First-principles data

Formula; Symmetry; System; Functional; Remark; Result
wurtz-stannite Cu₂CdSnS₄; -; Dy replacing Cd, optimal growth conditions for forming the defect; r²SCAN with HSE06 band edges; -; "formation energy E_f of the defect with charge +1 for a Fermi level at the top of the valence band 0.36 eV; formation energy E_f of the defect with charge 0 for a Fermi level at the top of the valence band 1.48 eV; formation energy E_f of the defect with charge -1 for a Fermi level at the top of the valence band 2.66 eV"
P₂S₇; #14; H at an interstitial site, optimal growth conditions for forming the defect; r²SCAN+rVV10 with HSE06 band edges; -; "formation energy E_f of the defect with charge +1 for a Fermi level at the top of the valence band -0.22 eV; formation energy E_f of the defect with charge 0 for a Fermi level at the top of the valence band 1.55 eV; formation energy E_f of the defect with charge -1 for a Fermi level at the top of the valence band 2.74 eV"
LiCl·H2O; Cmcm; N on O's site, in the growth that favours it most; r²SCAN with HSE06 band edges; further charges may be stable; "formation energy E_f of the defect with charge +3 for a Fermi level at the top of the valence band 0.89 eV; formation energy E_f of the defect with charge +2 for a Fermi level at the top of the valence band 1.14 eV; formation energy E_f of the defect with charge +1 for a Fermi level at the top of the valence band 1.33 eV; formation energy E_f of the defect with charge 0 for a Fermi level at the top of the valence band 3.53 eV; formation energy E_f of the defect with charge -1 for a Fermi level at the top of the valence band 6.86 eV"
Cu₂CdSnTe₂S₂; #42; N replacing Te, optimal growth conditions for forming the defect; r²SCAN+rVV10 with HSE06 band edges; -; "formation energy E_f of the defect with charge 0 for a Fermi level at the top of the valence band 2.96 eV; formation energy E_f of the defect with charge -1 for a Fermi level at the top of the valence band 2.99 eV"
scheelite-type SrZnF₄; -; S replacing F, optimal growth conditions for forming the defect; r²SCAN with HSE06 band edges; further charges may be stable; "formation energy E_f of the defect with charge +3 for a Fermi level at the top of the valence band -6.29 eV; formation energy E_f of the defect with charge +2 for a Fermi level at the top of the valence band -3.19 eV; formation energy E_f of the defect with charge +1 for a Fermi level at the top of the valence band -0.68 eV; formation energy E_f of the defect with charge 0 for a Fermi level at the top of the valence band 2.52 eV; formation energy E_f of the defect with charge -1 for a Fermi level at the top of the valence band 6.25 eV"
orthorhombic Bi₂Se₃; -; Se self-interstitial, optimal growth conditions for forming the defect; r²SCAN+rVV10 with HSE06 band edges; further charges may be stable; "formation energy E_f of the defect with charge +4 for a Fermi level at the top of the valence band -0.63 eV; formation energy E_f of the defect with charge +3 for a Fermi level at the top of the valence band -0.32 eV; formation energy E_f of the defect with charge +2 for a Fermi level at the top of the valence band -0.21 eV; formation energy E_f of the defect with charge +1 for a Fermi level at the top of the valence band 0.89 eV; formation energy E_f of the defect with charge 0 for a Fermi level at the top of the valence band 1.10 eV; formation energy E_f of the defect with charge -1 for a Fermi level at the top of the valence band 2.78 eV"
InVO4; Cmcm; interstitial In, in the growth that favours it most; r²SCAN with HSE06 band edges; -; "formation energy E_f of the defect with charge +3 for a Fermi level at the top of the valence band -6.32 eV; formation energy E_f of the defect with charge +2 for a Fermi level at the top of the valence band -3.85 eV; formation energy E_f of the defect with charge +1 for a Fermi level at the top of the valence band -0.29 eV; formation energy E_f of the defect with charge -1 for a Fermi level at the top of the valence band 7.48 eV"
CaTiTeO₆; #149; O vacancy, optimal growth conditions for forming the defect; r²SCAN with HSE06 band edges; further charges may be stable; "formation energy E_f of the defect with charge +2 for a Fermi level at the top of the valence band -2.62 eV; formation energy E_f of the defect with charge +1 for a Fermi level at the top of the valence band -0.32 eV; formation energy E_f of the defect with charge 0 for a Fermi level at the top of the valence band 1.77 eV"